First-principles data

With r²SCAN, we obtain for a crystalline Ti3ZrN4/a-HfO2 stack, interfacial oxygen 7 nm⁻² (remark: a learned potential made the glass; this method failed its lab check) an effective work function of 5.287 eV. With r²SCAN, we obtain for a largely disordered Tc3Pb/a-Al2O3 stack, interfacial oxygen 4.5 nm⁻² (remark: a learned potential made the glass; this method failed its lab check) an effective work function of 5.099 eV.